Simulation summary

* Co(0001) (clean surface), surface Co atom (bonded to 9 Co, and to Cl and W of the adsorbate; 0.1 Å above the adsorbate-free surface's top heavy atom; one of 2 alike) beside reacted WOCl4 (split into Cl3OW (on Co) and Cl (on Co)), coverage 1.19 × 10¹⁴ cm⁻²: PBEsol ΔSCF on r2SCAN+rVV10 geometries (remark: its lab check passed, but had no case like this; other products may be lower; about the mean of a spin-split line) core-level Co 2p3/2 binding-energy shift (relative to the substrate's own line) -0.24 eV
* Ir(111), with a quarter layer of O in fcc hollows (2×2), Co atom (bonded to 7 C, and to Ir of the surface) of intact adsorbed CoCp(CO)2, coverage 0.98 per nm²: RPBE ΔSCF on r2SCAN+rVV10 geometries (remark: not checked against measurements; at best metastable, as a reacted form is lower; a bond of the surface opens; less sure for a transition metal in a compound) core-level Co 2p3/2 binding-energy shift (relative to Co bonded to 7 C in gaseous CoCp(CO)2, after adding the adsorbate-free surface's work function) -1.88 eV